Simulation summary

We ran DD-PBE0 on HSE06 geometries on the F_O-Nb_Hf associate in monoclinic HfO2 (charge +1, spin 1/2, on the O site with 3 Hf at a mean 2.08 Å, about C1 symmetry, nucleus: Nb with 6 O at 1.99 to 2.21 Å and 1 F at 2.22 Å, part of the defect and with the most spin) (remark: transition-metal guests' couplings missed their lab check; much of the isotropic part may be the PAW potential's error; the PAW potential put a test molecule's isotropic part far off; the orbital term is left out, and may be large) and found that its isotropic ⁹³Nb hyperfine coupling a is -272 MHz.